DFT results

gaseous NiMe2(tmeda)⁻ (doublet, in loosely held pieces, anion of: dimethyl(tetramethylethylenediamine)nickel) was studied in ωB97X-D3(BJ), where its Hirshfeld atomic charge of Ni equals -0.06 e and its spin population (Hirshfeld) of the nickel atom equals 1.00.